| Compound | Space group | Case | Functional | Remark | Result |
|---|---|---|---|---|---|
| gaseous Co(NH2NH)Cp | - | - | r2SCAN-D4//ωB97X-D3(BJ) | - | energy of the quartet relative to the doublet 51.2 kJ/mol |
| a 4-layer stack of BN in Ab Ba Ab Ba stacking | - | sites lettered from the bottom, anions in capitals | r2SCAN+rVV10 | - | in-plane lattice parameter a constrained to the monolayer value 2.498 Å |
| P21/c HfO2 with 3.12% of the cations replaced by Ba, charge-balanced by O vacancies at 1.56% site concentration | - | epitaxially strained to the (111) plane of the polar phase at +2% biaxial strain, in its own lowest-energy orientation, single Hf31BaO63 SQS | r2SCAN+rVV10 | not checked against measurements | computed E_gap (counting any defect levels) 4.51 eV |
| OH-covered Cu2O(100) (5.6 bridging OH per nm²), a model for native Cu oxide | - | reaction O-H* + Ru(tmm)(CO)3 → O-Ru(CO)3(tmm·H)* (Ru(tmm)(CO)3 = tricarbonyl(trimethylenemethane)ruthenium) at a full inhibitor layer of acetic acid (bound by AcOH + OH* → C2H3O2* + H2O; 5.6 per nm²), less one molecule per cell,, A = 1.43 nm² per cell | r2SCAN+rVV10 | other bonds change too | q_B(reacting O, TS) from Bader charge analysis -1.04 e; q_B(reacting H, TS) from Bader charge analysis 0.42 e; q_B(reacting Ru, TS) from Bader charge analysis 0.91 e; q_B(reacting C, TS) from Bader charge analysis -0.29 e |
| monoclinic HfO2 | P21/c | Os on Hf's site, net spin 2 μB at charge +2 and 3 μB at charge +1 | HISS | a lower electronic state was found; the carrier changes its orbital on the way; the host also self-traps holes; such barriers missed their lab check, and real ones can be far lower | activation barrier for capture of a hole at charge +1, Marcus model 0.00 eV |
| O_i point defect near the interface of a-Al2O3 on a-InGaZn4O7 | - | defect bonded to 2 Al and 1 In at q = +1 and to 2 Al and 1 In at q = -2, located in amorphous Al2O3 1.4 Å from interface 2 | HISS | one site in one model; a metastable level in HSE06; the defect moves or rebonds away from this site; its depth differs with its charge; the same calculation in HSE06 missed its lab check | E(0/-1) − E_V, with E_V of amorphous InGaZn4O7 2.38 eV; E(-1/-2) − E_V, with E_V of amorphous InGaZn4O7 1.58 eV |
| SiH4* → SiH3* + H* on acac-precovered Rh(111) (1.3 acac/nm²) | - | 1.57 nm² cell, acac: acetylacetonate | harmonic transition-state theory on rev-vdW-DF2 | this method missed its lab check on clean surfaces' barriers; the path may rise further; only an estimate, as no saddle converged; further bonds break past the saddle | log10(s_r) at 300 °C, with s_r the reactive sticking coefficient without blocking by the layer -0.8 |
| a-InGaZnO4 model prepared by cooling at 270 K/ps | - | O atom (bonded to 3 In and 1 Zn; 3.77 Å from the defect) at an O vacancy (charge +2; the missing O was bonded to 1 In and 3 Zn; nearest metals Zn at 1.9 Å, Zn at 2.1 Å, In at 2.6 Å, Zn at 2.9 Å and Ga at 3.3 Å) | HSE06 on r2SCAN geometries | such values missed their lab check; a learned potential made the glass; includes a lasting rearrangement of the glass | C_Q (e²qQ/h) of ¹⁷O 1.94 MHz |
| the reaction Mo(acac)2* + O* → Mo(CH3C(O)CC(CH3)O)(acac)* + OH* on Mo(110) | - | acac: acetylacetonate | RPBE//rev-vdW-DF2 | this method puts whole depositions too far uphill | reaction energy with each species adsorbed separately 0.33 eV |
| GeH4 adsorbed on Ir(111), with a quarter layer of O in fcc hollows (2×2) | - | coverage 0.98 per nm², intact | r2SCAN+rVV10 | at best metastable, as a reacted form is lower in r2SCAN+rVV10 | smallest interatomic distance between non-bonded adsorbate Ge and surface Ir atoms 3.91 Å; largest change in d(Ge–H) from the free to the adsorbed molecule 0.005 Å |
| Ir on W's site in amorphous WN | - | mean over sites | PBEsol on r2SCAN geometries | not checked against measurements; a learned potential made the glass; sites were chosen for an easy hop of the host's atom | E_m (hop into adjacent W vacancy) 0.98 eV |
| otherwise H-terminated Si(001)-(2×1) with rebonded SB steps | - | reaction SiH2Cl* + H* → SiH2* + HCl(g) (elimination from an adsorbed fragment; the group's Cl leaves with the other site's H, and its Si atom bonds to that site) at two neighbouring rebonded atoms at a step's foot (Si-SiH2Cl and Si-H), A = 4.73 nm² per surface cell | HSE06-D3(BJ)//r2SCAN+rVV10 | not checked against measurements | activation energy 2.86 eV; reverse activation energy from the adsorbed products 1.04 eV |